{"compound": "NaHf3S6", "space_group": "No. 12", "method": "r2SCAN+rVV10", "majority-minus-minority spin polarisation of the current [%]": 0.00, "rms group velocity of electrons at the Fermi energy [10⁵ m/s]": 4.62, "minimum plasma frequency over all directions [eV]": 0.87, "ρλ product [10⁻¹⁶ Ω m²]": 31.2, "ρλ along the best axis [10⁻¹⁶ Ω m²]": 21.6, "worst-axis ρλ product [10⁻¹⁶ Ω m²]": 262.7}
{"compound": "WMo", "space_group": "No. 65", "method": "DFT-r2SCAN", "majority-minus-minority spin polarisation of the current [%]": 0.00, "minimum plasma frequency over all directions [eV]": 7.83, "largest principal plasma frequency [eV]": 7.94, "ρλ product [10⁻¹⁶ Ω m²]": 7.6, "ρλ along the best axis [10⁻¹⁶ Ω m²]": 7.5, "worst-axis ρλ product [10⁻¹⁶ Ω m²]": 7.7}
{"compound": "TiS", "space_group": "No. 187", "method": "DFT-r2SCAN", "majority-minus-minority spin polarisation of the current [%]": 0.00, "minimum plasma frequency over all directions [eV]": 1.27, "largest principal plasma frequency [eV]": 1.41, "ρλ product [10⁻¹⁶ Ω m²]": 86.1, "ρλ along the best axis [10⁻¹⁶ Ω m²]": 81.0, "worst-axis ρλ product [10⁻¹⁶ Ω m²]": 88.9}
{"compound": "Sc2Cu2P3", "space_group": "No. 12", "method": "DFT-r2SCAN", "majority-minus-minority spin polarisation of the current [%]": 0.00, "minimum plasma frequency over all directions [eV]": 0.95, "largest principal plasma frequency [eV]": 1.53, "ρλ product [10⁻¹⁶ Ω m²]": 120.3, "ρλ along the best axis [10⁻¹⁶ Ω m²]": 85.5, "worst-axis ρλ product [10⁻¹⁶ Ω m²]": 186.3}
{"compound": "LiAu3", "space_group": "Pm-3m", "method": "DFT-r2SCAN", "majority-minus-minority spin polarisation of the current [%]": 0.00, "minimum plasma frequency over all directions [eV]": 6.65, "largest principal plasma frequency [eV]": 6.65, "ρλ product [10⁻¹⁶ Ω m²]": 12.0, "ρλ along the best axis [10⁻¹⁶ Ω m²]": 12.0, "worst-axis ρλ product [10⁻¹⁶ Ω m²]": 12.0}
{"compound": "KNb4O4F2", "space_group": "No. 123", "method": "DFT-r2SCAN", "majority-minus-minority spin polarisation of the current [%]": 0.00, "minimum plasma frequency over all directions [eV]": 0.51, "largest principal plasma frequency [eV]": 3.73, "ρλ product [10⁻¹⁶ Ω m²]": 29.3, "ρλ along the best axis [10⁻¹⁶ Ω m²]": 19.7, "worst-axis ρλ product [10⁻¹⁶ Ω m²]": 856.7}
{"compound": "ZrTi2C", "space_group": "No. 65", "method": "DFT-r2SCAN", "majority-minus-minority spin polarisation of the current [%]": 0.00, "minimum plasma frequency over all directions [eV]": 3.08, "largest principal plasma frequency [eV]": 4.40, "ρλ product [10⁻¹⁶ Ω m²]": 12.0, "ρλ along the best axis [10⁻¹⁶ Ω m²]": 9.6, "worst-axis ρλ product [10⁻¹⁶ Ω m²]": 16.3}
{"compound": "Zr5Ge2Bi2", "space_group": "Cmce", "method": "r2SCAN+rVV10", "majority-minus-minority spin polarisation of the current [%]": 0.00, "rms group velocity of electrons at the Fermi energy [10⁵ m/s]": 2.25, "minimum plasma frequency over all directions [eV]": 1.82, "ρλ product [10⁻¹⁶ Ω m²]": 33.4, "ρλ along the best axis [10⁻¹⁶ Ω m²]": 29.2, "worst-axis ρλ product [10⁻¹⁶ Ω m²]": 39.2}
{"compound": "Sr2Zn3Ge", "space_group": "Cm", "method": "DFT-r2SCAN", "majority-minus-minority spin polarisation of the current [%]": 0.00, "minimum plasma frequency over all directions [eV]": 2.71, "largest principal plasma frequency [eV]": 3.93, "ρλ product [10⁻¹⁶ Ω m²]": 23.0, "ρλ along the best axis [10⁻¹⁶ Ω m²]": 18.4, "worst-axis ρλ product [10⁻¹⁶ Ω m²]": 33.7}
{"compound": "In11S16", "space_group": "P-4m2", "method": "r2SCAN+rVV10", "majority-minus-minority spin polarisation of the current [%]": 0.00, "rms group velocity of electrons at the Fermi energy [10⁵ m/s]": 5.14, "minimum plasma frequency over all directions [eV]": 1.78, "ρλ product [10⁻¹⁶ Ω m²]": 64.8, "ρλ along the best axis [10⁻¹⁶ Ω m²]": 60.3, "worst-axis ρλ product [10⁻¹⁶ Ω m²]": 76.1}
{"compound": "CsCl-type RhAl", "method": "DFT-r2SCAN", "majority-minus-minority spin polarisation of the current [%]": 0.00, "minimum plasma frequency over all directions [eV]": 5.06, "largest principal plasma frequency [eV]": 5.06, "ρλ product [10⁻¹⁶ Ω m²]": 17.3, "ρλ along the best axis [10⁻¹⁶ Ω m²]": 17.3, "worst-axis ρλ product [10⁻¹⁶ Ω m²]": 17.3}
{"compound": "CsPd4Sb12", "space_group": "No. 204", "method": "DFT-r2SCAN", "majority-minus-minority spin polarisation of the current [%]": 0.00, "minimum plasma frequency over all directions [eV]": 3.71, "largest principal plasma frequency [eV]": 3.71, "ρλ product [10⁻¹⁶ Ω m²]": 19.4, "ρλ along the best axis [10⁻¹⁶ Ω m²]": 19.4, "worst-axis ρλ product [10⁻¹⁶ Ω m²]": 19.4}
{"compound": "AuBe2", "space_group": "Fd-3m", "method": "DFT-r2SCAN", "majority-minus-minority spin polarisation of the current [%]": 0.00, "minimum plasma frequency over all directions [eV]": 6.24, "largest principal plasma frequency [eV]": 6.24, "ρλ product [10⁻¹⁶ Ω m²]": 14.8, "ρλ along the best axis [10⁻¹⁶ Ω m²]": 14.8, "worst-axis ρλ product [10⁻¹⁶ Ω m²]": 14.8}
{"compound": "BaLaPb6", "space_group": "No. 123", "method": "DFT-r2SCAN", "majority-minus-minority spin polarisation of the current [%]": 0.00, "minimum plasma frequency over all directions [eV]": 5.46, "largest principal plasma frequency [eV]": 5.84, "ρλ product [10⁻¹⁶ Ω m²]": 13.8, "ρλ along the best axis [10⁻¹⁶ Ω m²]": 12.7, "worst-axis ρλ product [10⁻¹⁶ Ω m²]": 14.5}
{"compound": "half-Heusler MgPtSb", "space_group": "No. 216", "method": "DFT-r2SCAN", "majority-minus-minority spin polarisation of the current [%]": 0.00, "minimum plasma frequency over all directions [eV]": 6.35, "largest principal plasma frequency [eV]": 6.35, "ρλ product [10⁻¹⁶ Ω m²]": 11.4, "ρλ along the best axis [10⁻¹⁶ Ω m²]": 11.4, "worst-axis ρλ product [10⁻¹⁶ Ω m²]": 11.4}
{"compound": "Sr4RhPd", "space_group": "No. 15", "method": "DFT-r2SCAN", "majority-minus-minority spin polarisation of the current [%]": 0.00, "minimum plasma frequency over all directions [eV]": 1.78, "largest principal plasma frequency [eV]": 3.06, "ρλ product [10⁻¹⁶ Ω m²]": 38.7, "ρλ along the best axis [10⁻¹⁶ Ω m²]": 23.6, "worst-axis ρλ product [10⁻¹⁶ Ω m²]": 63.5}
{"compound": "rock-salt LaTe", "space_group": "Fm-3m", "method": "r2SCAN+rVV10", "majority-minus-minority spin polarisation of the current [%]": 0.00, "rms group velocity of electrons at the Fermi energy [10⁵ m/s]": 6.81, "minimum plasma frequency over all directions [eV]": 5.08, "ρλ product [10⁻¹⁶ Ω m²]": 14.0, "ρλ along the best axis [10⁻¹⁶ Ω m²]": 14.0, "worst-axis ρλ product [10⁻¹⁶ Ω m²]": 14.0}
{"compound": "Cr5SiB2", "space_group": "No. 140", "method": "DFT-r2SCAN", "majority-minus-minority spin polarisation of the current [%]": 0.00, "minimum plasma frequency over all directions [eV]": 1.32, "largest principal plasma frequency [eV]": 2.08, "ρλ product [10⁻¹⁶ Ω m²]": 31.1, "ρλ along the best axis [10⁻¹⁶ Ω m²]": 25.3, "worst-axis ρλ product [10⁻¹⁶ Ω m²]": 57.0}
{"compound": "Ag3Al", "space_group": "No. 225", "method": "DFT-r2SCAN", "majority-minus-minority spin polarisation of the current [%]": 0.00, "minimum plasma frequency over all directions [eV]": 8.92, "largest principal plasma frequency [eV]": 8.92, "ρλ product [10⁻¹⁶ Ω m²]": 8.8, "ρλ along the best axis [10⁻¹⁶ Ω m²]": 8.8, "worst-axis ρλ product [10⁻¹⁶ Ω m²]": 8.8}
{"compound": "MgAlSn", "space_group": "No. 139", "method": "DFT-r2SCAN", "majority-minus-minority spin polarisation of the current [%]": 0.00, "minimum plasma frequency over all directions [eV]": 6.29, "largest principal plasma frequency [eV]": 7.59, "ρλ product [10⁻¹⁶ Ω m²]": 10.9, "ρλ along the best axis [10⁻¹⁶ Ω m²]": 10.0, "worst-axis ρλ product [10⁻¹⁶ Ω m²]": 13.1}
{"compound": "Mg3Ag2", "space_group": "No. 139", "method": "r2SCAN+rVV10", "majority-minus-minority spin polarisation of the current [%]": 0.00, "rms group velocity of electrons at the Fermi energy [10⁵ m/s]": 12.69, "minimum plasma frequency over all directions [eV]": 7.68, "ρλ product [10⁻¹⁶ Ω m²]": 10.9, "ρλ along the best axis [10⁻¹⁶ Ω m²]": 10.8, "worst-axis ρλ product [10⁻¹⁶ Ω m²]": 11.0}
{"compound": "Sc2PdGe", "space_group": "No. 11", "method": "DFT-r2SCAN", "majority-minus-minority spin polarisation of the current [%]": 0.00, "minimum plasma frequency over all directions [eV]": 0.79, "largest principal plasma frequency [eV]": 2.71, "ρλ product [10⁻¹⁶ Ω m²]": 70.0, "ρλ along the best axis [10⁻¹⁶ Ω m²]": 34.5, "worst-axis ρλ product [10⁻¹⁶ Ω m²]": 189.8}
{"compound": "Ti5Si3N", "space_group": "No. 193", "method": "DFT-r2SCAN", "majority-minus-minority spin polarisation of the current [%]": 0.00, "minimum plasma frequency over all directions [eV]": 2.28, "largest principal plasma frequency [eV]": 3.07, "ρλ product [10⁻¹⁶ Ω m²]": 22.2, "ρλ along the best axis [10⁻¹⁶ Ω m²]": 15.9, "worst-axis ρλ product [10⁻¹⁶ Ω m²]": 27.6}
{"compound": "Hf2CSe MAX phase", "method": "r2SCAN+rVV10", "majority-minus-minority spin polarisation of the current [%]": 0.00, "rms group velocity of electrons at the Fermi energy [10⁵ m/s]": 6.49, "minimum plasma frequency over all directions [eV]": 2.72, "ρλ product [10⁻¹⁶ Ω m²]": 32.8, "ρλ along the best axis [10⁻¹⁶ Ω m²]": 27.7, "worst-axis ρλ product [10⁻¹⁶ Ω m²]": 51.8}